ordered CuIn0.25Ga0.25Al0.5S2 (Amm2), +2% uniaxial strain along [100]; PBE0-1/3; theoretical minimum vertical band gap 3.240 eV
CsBrCl6 (C2/m); PBEsol; cell length a 8.522 Å; unit-cell parameter b 11.05 Å; cell parameter along the c axis 5.804 Å; calculated density 2.711 g/cc; mean distance to the closest neighbouring atom 2.347 Å; conventional unit cell angle β 107.6 °
CrCo5 (P-62m); LDA (remark: doubtful); magnetic moment per atom 0.59 Bohr magnetons per atom
CeYNi2Bi2 (P-4m2); r²SCAN; density of states within about 0.2 eV of the Fermi energy 0.340 states/eV per atom; spin polarisation near the Fermi level 69.12 %; highest spin moment of any atom 0.881 μB
MnMoAs2 (Pmn21), spins parallel; N12; highest spin moment of any atom 2.520 μB
CH4N2Te (P21/c); HSE06+D3(BJ); ΔHf -0.08 eV atom⁻¹
Al2In4SbPAs4 (Cm); HLE16; theoretical minimum vertical band gap 0.577 eV
ordered ZnSn0.5Ge0.5As2 (Ama2); PET-OMat-S (machine-learned potential); atomic volume 25.1 Å^3/atom